Simulation summary

orthorhombic HfTiAl₅Si (space group Pmm2) by DFT-r2SCAN → net magnetic moment μ 0.00 μB/atom